- 3R-molybdenum(IV) sulfide (R3m), B at an interstitial site (B_i): HSE (remark: a lower state may be missing; a charge may not be stable; this method missed its lab check) ε(+1/0) − Ev 0.48 eV, Ec − ε(+1/0) 0.85 eV, ε(0/-1) − Ev 0.57 eV, Ec − ε(0/-1) 0.77 eV
- alpha-Al2O3 (R-3c), Cd on Al's site, in the growth that favours it most, with chemical potentials relative to the elements of -1.42 eV for Cd and -6.62 eV for Al: r²SCAN with HSE06 band edges (remark: not checked against measurements) formation energy (charge -1, Fermi level at VBM) 5.14 eV, formation energy (charge -2, Fermi level at VBM) 14.14 eV, energy of defect formation with the Fermi level at the gap centre 1.09 eV
- OSG network (SiCOH) of composition Si22C22O33H66 with as many CH3 groups as silicon atoms, reaction Si-O + HBr → Si-Br + H-O of one molecule with one Si-O bond, attack on Si bonded to 3 O and 1 C, cleaving one typical 1.63 Å bond to O that bridges 2 Si at 148°: r²SCAN on r²SCAN+rVV10 geometries (remark: barely checked against measurements; the glass is a bond-switching model; probably about 0.2 eV too low, to judge by coupled cluster on molecules) TS energy (relative to the isolated molecule and bare glass) 1.50 eV, reaction barrier measured from the molecule's most stable state beside the bond 1.45 eV
- GeCl4 on the bare TiN(100) surface, not dissociated, surface concentration 0.86E14 cm-2: rev-vdW-DF2 (remark: partly dissociated, with a bond stretched by over 18%) shortest Cl-Ti bond length between adsorbate and surface 2.51 angstrom